α-cristobalite SiO2(101) with 4.9 single silanols per nm², band of the symmetric C-H stretch of CH3 bonded to N (2 modes per cell) at the reacting site after the step O-H* + SiMe2(NMe2)2 → O-SiMe2(NMe2)* + HNMe2, 1.6 nm² cell
functional: r2SCAN+rVV10
remark: not checked against measurements; the product may have lower forms
IR intensity per cell with the field normal to the surface: 33 km/mol

bare Si(100), with buckled dimers (p(2×2)), band of the Si-N stretch of N bonded to two C and Si (mixed with the motion of the slab's own bonds; one mode per cell) at the reacting site after the step Hf(NEtMe)4 → Hf(NEtMe)3* + NEtMe*, 1.2 nm² cell
functional: GGA-PBEsol
remark: not checked against measurements; the product may have lower forms
IR intensity per cell with the field normal to the surface: 3.0 km/mol